Calculations on Cu4 Pd5 (No. 139) with r²SCAN+SOC yield a computed VBM–CBM gap of 0.00 eV.